Calculated properties

Compound & Case & Method & Remark & (-1/-2) charge transition level above the Ge VBM [eV] \\
\hline
O-vacancy defect near the interface between GeO₂ and Ge(001) & interface 2, depth 0.9 Å into a-GeO₂, 2 germanium neighbors & TASK & one site in one model; a metastable level in HSE06; the same calculation in HSE06 missed its lab check & 0.58 \\